Simulation summary

We ran PBEsol+SOC on Al2NiCo5 [I4/mmm] (remark: doubtful: it includes the strain energy of another functional's geometry) and found that its enthalpy of mixing ΔH_mix from the Pm-3m end members Ni3Al and Co3Al is -3.777 meV/atom.